Calculated properties

r2SCAN meta-GGA predicts that a neutral hafnium-on-platinum antisite in PtHfSi2 in Pmn21 (32-atom cell) (remark: doubtful: a reported test of magnetic order or of stability may not show what is said of it) has a largest shift of a host atom of 1.129 Å.